MgMnSiO4 olivine / r2SCAN+U / D_calc: 3.68 g/cm^3 / formation energy with respect to competing phases: -5 meV atom⁻¹
MgRh2S4 (Fd-3m, no. 227) / r2SCAN+rVV10 / D_calc: 4.64 g/cm^3 / formation energy with respect to competing phases: 57 meV atom⁻¹ / E_coh: 4.57 eV/atom
BaTh2W6Si6C3 (Cmmm, no. 65) / r²SCAN / D_calc: 10.74 g/cm^3 / formation energy with respect to competing phases: 70 meV atom⁻¹ / E_coh: 6.58 eV/atom / DOS at EF: 0.34 per eV per atom
La2Sc2Sn2O (I4/mmm, no. 139) / r²SCAN / D_calc: 6.03 g/cm^3 / formation energy with respect to competing phases: -33 meV atom⁻¹ / E_coh: 5.20 eV/atom / DOS at EF: 0.33 per eV per atom
CuTi8N7 (P4332, no. 212) / r²SCAN / D_calc: 5.59 g/cm^3 / E_coh: 6.25 eV/atom / DOS at EF: 0.422 per eV per atom
Dy3(SeO3)4F (P63mc, no. 186) / r²SCAN / D_calc: 5.36 g/cm^3 / formation energy with respect to competing phases: -6 meV atom⁻¹
LaHf2TaC2N2 (R-3m, no. 166) / r²SCAN / D_calc: 11.69 g/cm^3 / E_coh: 7.51 eV/atom / DOS at EF: 0.27 per eV per atom
K16Cd8OTe15 (P-1, no. 2) / r2SCAN+rVV10 / D_calc: 3.95 g/cm^3 / formation energy with respect to competing phases: 24 meV atom⁻¹ / E_coh: 2.68 eV/atom
V3O7 (Pbca, no. 61) / r2SCAN+U / D_calc: 2.88 g/cm^3 / formation energy with respect to competing phases: 8 meV atom⁻¹ [measured: V3O7 (C2/c): density = 3.61 g/cm³]
PdHf8Sb4Te8 (R-3m, no. 166) / r²SCAN / D_calc: 8.85 g/cm^3 / formation energy with respect to competing phases: 124 meV atom⁻¹ / E_coh: 4.70 eV/atom / DOS at EF: 0.36 per eV per atom
LiMg2Ni (Fm-3m, no. 225) / r²SCAN / D_calc: 3.02 g/cm^3 / formation energy with respect to competing phases: 34 meV atom⁻¹ / E_coh: 2.48 eV/atom / DOS at EF: 0.47 per eV per atom
La4Zn3O9 (Pnma, no. 62) / r²SCAN / D_calc: 6.68 g/cm^3 / formation energy with respect to competing phases: 55 meV atom⁻¹ / E_coh: 5.72 eV/atom
Be5Ge2Si3N10 (Pna21, no. 33) / r²SCAN / D_calc: 3.97 g/cm^3 / formation energy with respect to competing phases: 4 meV atom⁻¹ / E_coh: 5.57 eV/atom
AlF3 (P6/mmm, no. 191) / r²SCAN / D_calc: 2.95 g/cm^3 / formation energy with respect to competing phases: 14 meV atom⁻¹ / E_coh: 5.41 eV/atom [measured: AlF3 (R-3c): density = 3.07 g/cm³ (288 to 298 K), cohesive energy = 5.35 eV per atom (heats of formation)]
SiS2 (P21/c, no. 14) / r2SCAN+rVV10 / D_calc: 2.23 g/cm^3 / formation energy with respect to competing phases: -460 meV atom⁻¹ / E_coh: 4.41 eV/atom [measured: SiS2 (Ibam): cohesive energy = 4.21 eV per atom (heats of formation); SiS2 (orthorhombic, Ibam): density = 2.02 g/cm³]
LiLa3Mg2Ag3As6 (Cm, no. 8) / r²SCAN / D_calc: 5.85 g/cm^3 / formation energy with respect to competing phases: 41 meV atom⁻¹ / E_coh: 3.82 eV/atom / DOS at EF: 0.37 per eV per atom
NbCu3Bi10 (I4/m) / r2SCAN+U / D_calc: 10.14 g/cm^3 / DOS at EF: 0.40 per eV per atom
Ba4CuNiTi2O12 (C2/m, no. 12) / r²SCAN / D_calc: 6.10 g/cm^3 / formation energy with respect to competing phases: 66 meV atom⁻¹ / E_coh: 5.54 eV/atom
Sc2HfGe4Se9 (P-1, no. 2) / r2SCAN+rVV10 / D_calc: 5.49 g/cm^3 / formation energy with respect to competing phases: 69 meV atom⁻¹ / E_coh: 4.44 eV/atom
LaAgBiSb3O11 (P23, no. 195) / r²SCAN / D_calc: 7.52 g/cm^3 / formation energy with respect to competing phases: 29 meV atom⁻¹ / E_coh: 4.58 eV/atom
CdCO3 (Cmcm, no. 63) / r²SCAN / D_calc: 4.80 g/cm^3 / E_coh: 4.88 eV/atom [measured: CdCO3 (R-3c): density = 4.96 g/cm³]
Ba3(O2)4 (P-1, no. 2) / r2SCAN+rVV10 / D_calc: 4.95 g/cm^3 / E_coh: 4.42 eV/atom
Sr2Ca5Zn2As2Se6 (P-3m1) / r2SCAN+rVV10 / D_calc: 4.38 g/cm^3 / formation energy with respect to competing phases: 11 meV atom⁻¹ / E_coh: 4.28 eV/atom
IrPd21Ge8Te6 (Cm, no. 8) / r²SCAN / D_calc: 9.93 g/cm^3 / formation energy with respect to competing phases: 50 meV atom⁻¹ / DOS at EF: 0.33 per eV per atom